DFT results

Formula & Space group & System & Method & Work function [eV] \\
\hline
tetragonal CaLa2As2 & P4/mbm & (100) facet, slab thickness = 4.0 Å & r2SCAN+D3(BJ) & 3.08 \\